r2SCAN gives Y2IrInC (P4/mmm) (remark: metallic, and in good metals electrons carry most of the heat) a bulk over shear modulus of 2.25, a longitudinal sound speed of 4.65 km/s, a transverse sound speed of 2.46 km/s, a mean sound speed of 2.75 km/s, a Debye temperature of 301 K and a minimum lattice thermal conductivity of 0.72 W/(m K). r2SCAN gives Zn6Rh (Cmmm, orthorhombic) (remark: metallic, and in good metals electrons carry most of the heat) a bulk over shear modulus of 2.04, a longitudinal sound speed of 4.81 km/s, a transverse sound speed of 2.62 km/s, a mean sound speed of 2.92 km/s, a Debye temperature of 355 K and a minimum lattice thermal conductivity of 0.93 W/(m K). r2SCAN predicts that CuMgP (P-62m, hexagonal) has a bulk over shear modulus of 1.89, a longitudinal sound speed of 6.21 km/s, a transverse sound speed of 3.46 km/s, a mean sound speed of 3.85 km/s, a Debye temperature of 469 K and a minimum lattice thermal conductivity of 1.2 W/(m K). r2SCAN gives PdNb2Te4 (C2/m, monoclinic) (remark: metallic, and in good metals electrons carry most of the heat) a bulk over shear modulus of 2.73, a longitudinal sound speed of 3.71 km/s, a transverse sound speed of 1.84 km/s, a mean sound speed of 2.07 km/s, a Debye temperature of 213 K and a minimum lattice thermal conductivity of 0.49 W/(m K). r2SCAN gives BaRh2GaSn (I4mm) (remark: metallic, and in good metals electrons carry most of the heat) a bulk over shear modulus of 1.73, a longitudinal sound speed of 3.74 km/s, a transverse sound speed of 2.14 km/s, a mean sound speed of 2.37 km/s, a Debye temperature of 250 K and a minimum lattice thermal conductivity of 0.56 W/(m K). r2SCAN gives AuPt9Zr2 (P4/mmm, tetragonal) (remark: metallic, and in good metals electrons carry most of the heat) a bulk over shear modulus of 2.88, a longitudinal sound speed of 4.31 km/s, a transverse sound speed of 2.10 km/s, a mean sound speed of 2.36 km/s, a Debye temperature of 278 K and a minimum lattice thermal conductivity of 0.74 W/(m K). r2SCAN gives GaZr2(PO4)3 (R-3c) a bulk over shear modulus of 2.48, a longitudinal sound speed of 7.43 km/s, a transverse sound speed of 3.80 km/s, a mean sound speed of 4.26 km/s, a Debye temperature of 517 K and a minimum lattice thermal conductivity of 1.4 W/(m K). r2SCAN gives Li2CuSn (F-43m) (remark: metallic, and in good metals electrons carry most of the heat) a bulk over shear modulus of 1.59, a longitudinal sound speed of 4.48 km/s, a transverse sound speed of 2.62 km/s, a mean sound speed of 2.91 km/s, a Debye temperature of 349 K and a minimum lattice thermal conductivity of 0.88 W/(m K). r2SCAN predicts that ZnTi4Si7 (I-4m2, tetragonal) (remark: metallic, and in good metals electrons carry most of the heat) has a bulk over shear modulus of 1.25, a longitudinal sound speed of 7.97 km/s, a transverse sound speed of 4.96 km/s, a mean sound speed of 5.47 km/s, a Debye temperature of 670 K and a minimum lattice thermal conductivity of 1.7 W/(m K). r2SCAN+rVV10 gives InSnSbSe (R3m) (remark: metallic, and in good metals electrons carry most of the heat) a bulk over shear modulus of 2.37, a longitudinal sound speed of 3.07 km/s, a transverse sound speed of 1.59 km/s, a mean sound speed of 1.78 km/s, a Debye temperature of 168 K and a minimum lattice thermal conductivity of 0.35 W/(m K). r2SCAN+U gives Fe2O7C2 (P321, trigonal) a bulk over shear modulus of 1.83, a longitudinal sound speed of 2.99 km/s, a transverse sound speed of 1.68 km/s, a mean sound speed of 1.87 km/s, a Debye temperature of 213 K and a minimum lattice thermal conductivity of 0.52 W/(m K). r2SCAN gives double perovskite WCaSr2O6 (P21/c, monoclinic) a bulk over shear modulus of 1.96, a longitudinal sound speed of 6.01 km/s, a transverse sound speed of 3.31 km/s, a mean sound speed of 3.69 km/s, a Debye temperature of 458 K and a minimum lattice thermal conductivity of 1.2 W/(m K). r2SCAN predicts that SnZrMg14 (Amm2, orthorhombic) (remark: metallic, and in good metals electrons carry most of the heat) has a bulk over shear modulus of 2.16, a longitudinal sound speed of 5.39 km/s, a transverse sound speed of 2.88 km/s, a mean sound speed of 3.22 km/s, a Debye temperature of 340 K and a minimum lattice thermal conductivity of 0.78 W/(m K). r2SCAN gives Mn2YPN (Cmcm, orthorhombic) (remark: metallic, and in good metals electrons carry most of the heat) a bulk over shear modulus of 1.32, a longitudinal sound speed of 6.23 km/s, a transverse sound speed of 3.83 km/s, a mean sound speed of 4.22 km/s, a Debye temperature of 523 K and a minimum lattice thermal conductivity of 1.3 W/(m K). r2SCAN+rVV10 gives Y8Si3Te4Se (R-3m) (remark: metallic, and in good metals electrons carry most of the heat) a bulk over shear modulus of 1.53, a longitudinal sound speed of 4.92 km/s, a transverse sound speed of 2.91 km/s, a mean sound speed of 3.22 km/s, a Debye temperature of 320 K and a minimum lattice thermal conductivity of 0.66 W/(m K). r2SCAN predicts that AlNiCoTi (F-43m, cubic) (remark: metallic, and in good metals electrons carry most of the heat) has a bulk over shear modulus of 1.59, a longitudinal sound speed of 7.12 km/s, a transverse sound speed of 4.16 km/s, a mean sound speed of 4.62 km/s, a Debye temperature of 591 K and a minimum lattice thermal conductivity of 1.6 W/(m K). r2SCAN gives Mn4VNb (F-43m, cubic) (remark: metallic, and in good metals electrons carry most of the heat) a bulk over shear modulus of 1.20, a longitudinal sound speed of 5.33 km/s, a transverse sound speed of 3.34 km/s, a mean sound speed of 3.68 km/s, a Debye temperature of 457 K and a minimum lattice thermal conductivity of 1.2 W/(m K). r2SCAN predicts that CaAgAuZn2 (Imm2) (remark: metallic, and in good metals electrons carry most of the heat) has a bulk over shear modulus of 4.34, a longitudinal sound speed of 3.41 km/s, a transverse sound speed of 1.43 km/s, a mean sound speed of 1.62 km/s, a Debye temperature of 178 K and a minimum lattice thermal conductivity of 0.48 W/(m K). r2SCAN predicts that YNiSb (F-43m) has a bulk over shear modulus of 1.60, a longitudinal sound speed of 5.05 km/s, a transverse sound speed of 2.95 km/s, a mean sound speed of 3.27 km/s, a Debye temperature of 352 K and a minimum lattice thermal conductivity of 0.80 W/(m K). r2SCAN predicts that AlW6Ge (Pm-3, cubic) (remark: metallic, and in good metals electrons carry most of the heat) has a bulk over shear modulus of 1.85, a longitudinal sound speed of 5.40 km/s, a transverse sound speed of 3.03 km/s, a mean sound speed of 3.37 km/s, a Debye temperature of 404 K and a minimum lattice thermal conductivity of 1.0 W/(m K). r2SCAN+rVV10 predicts that SnSr2BaSe4 (Imma, orthorhombic) has a bulk over shear modulus of 1.76, a longitudinal sound speed of 4.06 km/s, a transverse sound speed of 2.31 km/s, a mean sound speed of 2.57 km/s, a Debye temperature of 243 K and a minimum lattice thermal conductivity of 0.49 W/(m K). r2SCAN gives ZnRh4Sc5 (P4/mmm, tetragonal) (remark: metallic, and in good metals electrons carry most of the heat) a bulk over shear modulus of 2.13, a longitudinal sound speed of 5.54 km/s, a transverse sound speed of 2.98 km/s, a mean sound speed of 3.32 km/s, a Debye temperature of 385 K and a minimum lattice thermal conductivity of 0.97 W/(m K). r2SCAN+U gives VZrSr2O6 (P21/c, monoclinic) a bulk over shear modulus of 2.13, a longitudinal sound speed of 7.18 km/s, a transverse sound speed of 3.85 km/s, a mean sound speed of 4.30 km/s, a Debye temperature of 549 K and a minimum lattice thermal conductivity of 1.5 W/(m K). r2SCAN predicts that Sn7Pt2Ba3 (Cmmm, orthorhombic) (remark: metallic, and in good metals electrons carry most of the heat) has a bulk over shear modulus of 1.98, a longitudinal sound speed of 3.45 km/s, a transverse sound speed of 1.90 km/s, a mean sound speed of 2.11 km/s, a Debye temperature of 205 K and a minimum lattice thermal conductivity of 0.43 W/(m K). r2SCAN gives ZnPt6Ir (C2/m, monoclinic) (remark: metallic, and in good metals electrons carry most of the heat) a bulk over shear modulus of 3.29, a longitudinal sound speed of 4.30 km/s, a transverse sound speed of 2.00 km/s, a mean sound speed of 2.25 km/s, a Debye temperature of 273 K and a minimum lattice thermal conductivity of 0.76 W/(m K). r2SCAN gives La2CuAlSe5 (Cmc21) a bulk over shear modulus of 1.93, a longitudinal sound speed of 4.30 km/s, a transverse sound speed of 2.38 km/s, a mean sound speed of 2.65 km/s, a Debye temperature of 273 K and a minimum lattice thermal conductivity of 0.60 W/(m K). r2SCAN+U gives VSe2O6 (P4cc) a bulk over shear modulus of 1.40, a longitudinal sound speed of 4.31 km/s, a transverse sound speed of 2.61 km/s, a mean sound speed of 2.88 km/s, a Debye temperature of 358 K and a minimum lattice thermal conductivity of 0.92 W/(m K). r2SCAN gives Al9Ag2Ca3 (Immm, orthorhombic) (remark: metallic, and in good metals electrons carry most of the heat) a bulk over shear modulus of 1.33, a longitudinal sound speed of 6.24 km/s, a transverse sound speed of 3.82 km/s, a mean sound speed of 4.22 km/s, a Debye temperature of 463 K and a minimum lattice thermal conductivity of 1.0 W/(m K). r2SCAN gives Sc4GeSeS2 (P2/m, monoclinic) (remark: metallic, and in good metals electrons carry most of the heat) a bulk over shear modulus of 1.49, a longitudinal sound speed of 6.37 km/s, a transverse sound speed of 3.79 km/s, a mean sound speed of 4.20 km/s, a Debye temperature of 467 K and a minimum lattice thermal conductivity of 1.1 W/(m K). r2SCAN gives Cr2TiS4 (Cm) a bulk over shear modulus of 1.53, a longitudinal sound speed of 5.86 km/s, a transverse sound speed of 3.46 km/s, a mean sound speed of 3.83 km/s, a Debye temperature of 444 K and a minimum lattice thermal conductivity of 1.1 W/(m K). r2SCAN+rVV10 gives MgAuBi (F-43m) (remark: metallic, and in good metals electrons carry most of the heat) a bulk over shear modulus of 3.22, a longitudinal sound speed of 3.24 km/s, a transverse sound speed of 1.52 km/s, a mean sound speed of 1.71 km/s, a Debye temperature of 176 K and a minimum lattice thermal conductivity of 0.42 W/(m K). r2SCAN+rVV10 predicts that Al7Se10 (R32, rhombohedral) has a bulk over shear modulus of 1.34, a longitudinal sound speed of 3.81 km/s, a transverse sound speed of 2.33 km/s, a mean sound speed of 2.58 km/s, a Debye temperature of 261 K and a minimum lattice thermal conductivity of 0.55 W/(m K).